Formula & Functional & Remark & Result \\
\hline
amorphous (Al$_{2}$O$_{3}$)$_{0.362}$(SrO)$_{0.551}$(La$_{2}$O$_{3}$)$_{0.087}$ & r2SCAN with HSE06's shift & a learned potential made the glass & theoretical Tauc gap energy E$_{T}$ 5.252 eV; real part of the refractive index at 633 nm 1.747 \\
amorphous Al$_{0.56}$B$_{0.44}$O$_{1.286}$N$_{0.143}$ & r2SCAN with HSE06's shift & a learned potential made the glass & theoretical Tauc gap energy E$_{T}$ 6.208 eV; real part of the refractive index at 633 nm 1.632 \\
amorphous (Ta$_{2}$O$_{5}$)$_{0.76}$(Lu$_{2}$O$_{3}$)$_{0.13}$(Sc$_{2}$O$_{3}$)$_{0.11}$ & r2SCAN with HSE06's shift & a learned potential made the glass & theoretical Tauc gap energy E$_{T}$ 4.710 eV; real part of the refractive index at 633 nm 2.072 \\
amorphous In$_{14}$Sb$_{34}$S$_{52}$ (at.%) & r2SCAN with HSE06's shift & a learned potential made the glass; this method failed a lab check: Tauc gap, between like materials & theoretical Tauc gap energy E$_{T}$ 0.897 eV \\
amorphous Si$_{23}$As$_{17}$Te$_{60}$ (at.%) & r2SCAN with HSE06's shift & a learned potential made the glass; this method failed a lab check: Tauc gap, between like materials & theoretical Tauc gap energy E$_{T}$ 0.998 eV \\
amorphous Sb21Ge12Se50Te17 & r2SCAN with HSE06's shift & a learned potential made the glass; this method failed a lab check: Tauc gap, between like materials & theoretical Tauc gap energy E$_{T}$ 1.182 eV \\
amorphous Ge$_{32}$Te$_{10}$Se$_{30}$S$_{28}$ (at.%) & r2SCAN with HSE06's shift & a learned potential made the glass; this method failed a lab check: Tauc gap, between like materials & theoretical Tauc gap energy E$_{T}$ 1.503 eV \\
amorphous (ZrO$_{2}$)$_{0.679}$(Ta$_{2}$O$_{5}$)$_{0.191}$(Nb$_{2}$O$_{5}$)$_{0.043}$(TiO$_{2}$)$_{0.086}$ & r2SCAN with HSE06's shift & a learned potential made the glass & theoretical Tauc gap energy E$_{T}$ 4.501 eV; real part of the refractive index at 633 nm 2.173 \\
amorphous La$_{0.7}$Al$_{0.23}$Hf$_{0.07}$O$_{1.174}$N$_{0.241}$ & r2SCAN with HSE06's shift & a learned potential made the glass & theoretical Tauc gap energy E$_{T}$ 3.627 eV; real part of the refractive index at 633 nm 2.129 \\
amorphous (Nb$_{2}$O$_{5}$)$_{0.333}$(TiO$_{2}$)$_{0.667}$ & r2SCAN with HSE06's shift & a learned potential made the glass & theoretical Tauc gap energy E$_{T}$ 4.038 eV; real part of the refractive index at 633 nm 2.312 \\
amorphous (Al$_{2}$O$_{3}$)$_{0.496}$(TiO$_{2}$)$_{0.248}$(HfO$_{2}$)$_{0.202}$(La$_{2}$O$_{3}$)$_{0.054}$ & r2SCAN with HSE06's shift & a learned potential made the glass & theoretical Tauc gap energy E$_{T}$ 4.432 eV; real part of the refractive index at 633 nm 1.909 \\
amorphous (HfO$_{2}$)$_{0.495}$(ZrO$_{2}$)$_{0.43}$(Al$_{2}$O$_{3}$)$_{0.075}$ & r2SCAN with HSE06's shift & a learned potential made the glass & theoretical Tauc gap energy E$_{T}$ 5.242 eV; real part of the refractive index at 633 nm 2.115 \\
amorphous Sn53Ga38Zn9 oxide & r2SCAN with HSE06's shift & a learned potential made the glass & theoretical Tauc gap energy E$_{T}$ 2.370 eV; real part of the refractive index at 633 nm 2.037 \\
amorphous (In$_{2}$O$_{3}$)$_{0.481}$(SnO$_{2}$)$_{0.37}$(SiO$_{2}$)$_{0.148}$ & r2SCAN with HSE06's shift & a learned potential made the glass & theoretical Tauc gap energy E$_{T}$ 2.286 eV; real part of the refractive index at 633 nm 2.039 \\
amorphous Si$_{0.63}$Ca$_{0.25}$B$_{0.12}$O$_{0.535}$N$_{0.77}$ & r2SCAN with HSE06's shift & a learned potential made the glass & theoretical Tauc gap energy E$_{T}$ 4.831 eV; real part of the refractive index at 633 nm 1.841 \\
amorphous Sb$_{5}$Te$_{5}$Se$_{90}$ (at.%) & r2SCAN with HSE06's shift & a learned potential made the glass; this method failed a lab check: Tauc gap, between like materials & theoretical Tauc gap energy E$_{T}$ 1.241 eV \\
amorphous Si31Ge20Te49 & r2SCAN with HSE06's shift & a learned potential made the glass; this method failed a lab check: Tauc gap, between like materials & theoretical Tauc gap energy E$_{T}$ 0.891 eV \\
amorphous Si$_{0.7}$Al$_{0.22}$Ba$_{0.08}$O$_{0.831}$N$_{0.653}$ & r2SCAN with HSE06's shift & a learned potential made the glass & theoretical Tauc gap energy E$_{T}$ 4.954 eV; real part of the refractive index at 633 nm 1.787 \\
amorphous Si76Al24 oxide & r2SCAN with HSE06's shift & a learned potential made the glass & theoretical Tauc gap energy E$_{T}$ 6.704 eV; real part of the refractive index at 633 nm 1.479 \\
amorphous Si59Al32Zr9 oxynitride with 32% N & r2SCAN with HSE06's shift & a learned potential made the glass & theoretical Tauc gap energy E$_{T}$ 3.946 eV; real part of the refractive index at 633 nm 1.778 \\
melt-quenched amorphous Hf$_{26.3}$Sc$_{4.7}$Ta$_{2.7}$O$_{66.3}$ & r2SCAN with HSE06's shift & a learned potential made the glass & theoretical Tauc gap energy E$_{T}$ 5.181 eV; real part of the refractive index at 633 nm 2.122 \\
amorphous Ge$_{29}$As$_{34}$S$_{37}$ (at.%) & r2SCAN with HSE06's shift & a learned potential made the glass; this method failed a lab check: Tauc gap, between like materials & theoretical Tauc gap energy E$_{T}$ 1.396 eV \\
amorphous Bi70Ta30 oxide & r2SCAN with HSE06's shift & a learned potential made the glass & theoretical Tauc gap energy E$_{T}$ 3.636 eV; real part of the refractive index at 633 nm 2.312 \\
amorphous As15Ge12Se63Te10 & r2SCAN with HSE06's shift & a learned potential made the glass; this method failed a lab check: Tauc gap, between like materials & theoretical Tauc gap energy E$_{T}$ 1.415 eV \\
amorphous (In$_{2}$O$_{3}$)$_{0.325}$(ZnO)$_{0.291}$(SnO$_{2}$)$_{0.225}$(WO$_{3}$)$_{0.159}$ & r2SCAN with HSE06's shift & a learned potential made the glass & theoretical Tauc gap energy E$_{T}$ 2.951 eV; real part of the refractive index at 633 nm 2.096 \\
amorphous Al$_{0.94}$Si$_{0.06}$O$_{0.966}$N$_{0.376}$ & r2SCAN with HSE06's shift & a learned potential made the glass & theoretical Tauc gap energy E$_{T}$ 4.742 eV; real part of the refractive index at 633 nm 1.787 \\
amorphous (HfO$_{2}$)$_{0.592}$(Al$_{2}$O$_{3}$)$_{0.239}$(Ta$_{2}$O$_{5}$)$_{0.169}$ & r2SCAN with HSE06's shift & a learned potential made the glass & theoretical Tauc gap energy E$_{T}$ 4.952 eV; real part of the refractive index at 633 nm 1.992 \\
amorphous (TiO$_{2}$)$_{0.71}$(HfO$_{2}$)$_{0.15}$(ZrO$_{2}$)$_{0.14}$ & r2SCAN with HSE06's shift & a learned potential made the glass & theoretical Tauc gap energy E$_{T}$ 4.178 eV; real part of the refractive index at 633 nm 2.345 \\
amorphous (TiO$_{2}$)$_{0.576}$(Nb$_{2}$O$_{5}$)$_{0.176}$(SiO$_{2}$)$_{0.165}$(WO$_{3}$)$_{0.082}$ & r2SCAN with HSE06's shift & a learned potential made the glass & theoretical Tauc gap energy E$_{T}$ 4.075 eV; real part of the refractive index at 633 nm 2.160 \\
amorphous Si$_{0.87}$B$_{0.13}$O$_{1.222}$N$_{0.475}$ & r2SCAN with HSE06's shift & a learned potential made the glass & theoretical Tauc gap energy E$_{T}$ 5.458 eV; real part of the refractive index at 633 nm 1.607 \\
amorphous (HfO$_{2}$)$_{0.726}$(Y$_{2}$O$_{3}$)$_{0.191}$(Al$_{2}$O$_{3}$)$_{0.083}$ & r2SCAN with HSE06's shift & a learned potential made the glass & theoretical Tauc gap energy E$_{T}$ 5.509 eV; real part of the refractive index at 633 nm 2.008 \\
amorphous Ti91Si9 oxide & r2SCAN with HSE06's shift & a learned potential made the glass & theoretical Tauc gap energy E$_{T}$ 4.026 eV; real part of the refractive index at 633 nm 2.364 \\